Computed values

At the DFT (r2SCAN) level, Si4 Ti2 Y1 [No. 71] shows a states at the Fermi level per eV per atom of its element (Y 4d) of 0.36, a states at the Fermi level per eV per atom of its element (Ti 3d) of 1.06 and a states at the Fermi level per eV per atom of its element (Si 3p) of 0.14.
At the hybrid DFT (HSE06) level, Be1 Li1 N1 [No. 14] shows a calculated band gap of 3.90 eV.
According to DFT (r2SCAN), K3Eu(BO3)2 [Pnnm] has an electron density of states mass of 4.6 m_e, an effective density of conduction states at 300 K of 2.5e+20 per cm³, a distance to the next conduction band of its spin of 0.00 eV, a distance to the conduction bottom of the other spin of 3.29 eV, a hole mass of 2.2 m_e and a hole density of states mass of 2.2 m_e.
According to r2SCAN+U+rVV10, Ag1 Br4 Fe1 Tl1 [No. 82] has a sizes of spin moments (with spin-orbit coupling, Fe) of 3.59 μB and a net spin moment (with spin-orbit coupling) of 4.00 μB per formula unit.